Computed values

r²SCAN+D4 predicts that LaMoSbO<sub>6</sub> [P-42<sub>1</sub>m, no. 113] has a ΔE<sub>f</sub> of -2.5 eV atom⁻¹. r2SCAN meta-GGA gives B2 ScRh [Pm-3m, no. 221] a total magnetic moment per atom of 0.0 μB/atom.